Calculated properties

| formula | space group | method | remark | result |
|---|---|---|---|---|
| V3Au | Cmmm | r²SCAN | - | mean Bader basin volume V_Bader of V 13.1 Å^3; mean Bader basin volume V_Bader of Au 19.2 Å^3 |
| monoclinic La₆SnBi₅ | C2/m | r²SCAN+rVV10 | - | density of states at the Fermi level with spin-orbit coupling 0.33 per eV per atom |
| Te6O11Br2 | Cmcm | r²SCAN+rVV10 | - | electric field gradient (EFG) Vzz at bromine nuclei -10.3 ×10²¹ V/m²; asymmetry parameter of the electric field gradient at Br 0.25; absolute value of eQV_zz/h at the bromine nucleus 76.8 MHz; highest Br NQR frequency 38.8 MHz |
| orthorhombic CoSe₂ | Pnnm | r²SCAN | - | bulk elastic modulus 100 GPa |
| monoclinic SrPtZn₁₁ | C2/m | r²SCAN | - | imaginary part of the interband dielectric function at 3 eV 12; imaginary part of the interband dielectric function at 5 eV 4.9 |
| hexagonal Hf₂MoCo₃ | P6₃/mmc | r²SCAN | - | enthalpy of formation -0.2 eV atom⁻¹ |
| cubic Ba₂AmRuO₆ | Fm-3m | r²SCAN | - | Am local moment 4.85 μB; Ru local moment -1.33 μB; O local moment -0.12 μB |
| C16H38I2N4O2 | P-1 | HSE06 | - | computed smallest valence-to-conduction band separation at the same k-point 4.83 eV; computed Eg (with SOC) 4.61 eV; computed direct gap Eg,dir with spin-orbit coupling included 4.63 eV |
| orthorhombic Zr₇Co₂Au₂ | Imm2 | r²SCAN | - | real relative permittivity (n² − k²) at 633 nm -2.8; Im(ε) at 633 nm 20 |
| Mg6Rh5Cu | Immm | r²SCAN | - | cell volume per atom 15 Å³/atom |
| tetragonal La₃TiIn₁₂ | P4/mmm | r²SCAN | - | Fermi-level density of states 0.51 per eV per atom |
| tetragonal FrZn₄P₃ | P4/mmm | HSE06 | - | computed smallest valence-to-conduction band separation at the same k-point 0.85 eV; computed Eg (with SOC) 0.81 eV; computed direct gap Eg,dir with spin-orbit coupling included 0.81 eV |
| CsAgPuS3 | Cmcm | r²SCAN+rVV10 | - | plutonium 5f band centre (filled states only, valence band top at zero) -1.43 eV; occupation n_3p per S atom 4.6; sulfur 3p band centre (filled states only, valence band top at zero) -2.39 eV |
| triclinic CaMnP₂O₇ | P-1 | r²SCAN+U | - | bulk elastic modulus 70 GPa |
| monoclinic Ag₅SbSe₅ | C2/m | HSE06 | - | computed Eg (with SOC) 0.00 eV |
| tetragonal SrCuIn₅ | P4/mmm | r²SCAN | - | optical reflectivity R at 450 nm 73 %; optical reflectivity R at 550 nm 78 %; optical reflectivity R at 633 nm 78 %; optical reflectivity R at 650 nm 78 % |
| RbSO4F | P-1 | r²SCAN | - | single-crystal elastic constant C44 8.9 GPa; single-crystal elastic constant C55 12.0 GPa; single-crystal elastic constant C66 10.4 GPa; single-crystal elastic constant C14 -0.4 GPa; single-crystal elastic constant C15 2.5 GPa; single-crystal elastic constant C16 -0.7 GPa |
| orthorhombic SnSe₂ | Ibam | r²SCAN+rVV10 | elastically unstable | single-crystal elastic constant C44 2.0 GPa; single-crystal elastic constant C55 -1.4 GPa; single-crystal elastic constant C66 11.7 GPa |
| CuMnSe2 | P1 | r²SCAN | - | net magnetization 0.58 T; spin polarisation at the Fermi level 92 % |
| trigonal K₃LiPu₂O₉ | P-3m1 | r²SCAN+U | - | enthalpy of formation -2.3 eV atom⁻¹ |
| Ta2MoSeS5 | Cm | r²SCAN+rVV10 | - | Drude plasma energy ħΩ_p 1.73 eV; rms band velocity at the Fermi level 2.29 ×10⁵ m/s; resistivity–mean free path product (ρλ) 39.4 ×10⁻¹⁶ Ω m²; min. plasma freq. 0.25 eV; ħω_p (max) 2.91 eV; product of bulk resistivity and mean free path (ρ0λ) along the optimal axis 14.0 ×10⁻¹⁶ Ω m² |
| LaYRh4In2 | P-6m2 | r²SCAN | - | mean Bader basin volume V_Bader of La 21.0 Å^3; mean Bader basin volume V_Bader of Y 14.8 Å^3; mean Bader basin volume V_Bader of Rh 21.3 Å^3; mean Bader basin volume V_Bader of In 19.5 Å^3 |
| tetragonal SrPdCuSbAs | P4/nmm | r²SCAN | - | enthalpy of formation -0.7 eV atom⁻¹ |
| tetragonal Fr₂CrF₅ | P4/mmm | r²SCAN+U | - | NN Cr–F separation 1.90 angstrom; NN Fr–F separation 3.16 angstrom |